DFT results

* VCrB4 (vanadium chromium boride) (Pmmm): RPA@PBEsol (remark: doubtful: it includes the strain energy of another functional's geometry) energy of mixing ΔE_mix (reference states: VB2 and CrB2, both in space group P6/mmm) -0.179 meV atom⁻¹